compound; system; theory; remark; trap depth Ec − Et (-/+) [eV]
chlorine incorporated in place of oxygen in an amorphous InGaZnO₄ network quenched at 270 kelvin per picosecond; O site with Ga–O = 1.84 Å, Zn–O = 2.05, 2.18 Å and In–O = 2.14 Å before defect formation; HSE06 (relaxed in HSE06); "a learned potential made the glass; not checked against measurements; one site in one model; one of its charges may have a lower form; includes a lasting rearrangement of the glass"; -0.65